Simulation summary

Compound; System; Method; Remark; Result
substrate-free ZrO2 film with a thickness of 6 cation layers, cut parallel to the (010) plane of the polar Pca21 crystal; polar axis ∥ c, double-sided NH3 adsorption at 2 per 27 Å² per face; HSE06 on r²SCAN+rVV10 geometries; "not checked against measurements; sensitive to the arrangement of H; the k-mesh can miss a band edge"; electron affinity measured from the bulk EC to the mean of the two surface vacuum levels -0.29 eV
polar orthorhombic (Pca21) ZrO2 with Sn on 6.25% of the cation sites; (001) film at 0% biaxial strain, one quasi-random Zr30Sn2O64 cell, uniform polarization reversal through the tetragonal structure; r²SCAN+rVV10; not checked against measurements; "energy barrier for polarization reversal 43.0 meV per formula unit; total energy change on polarization reversal with the dopant configuration frozen 1.0 meV per formula unit; ferroelectric polarization Ps along c, half of the total reversal 2P_s 51.7 μC/cm²"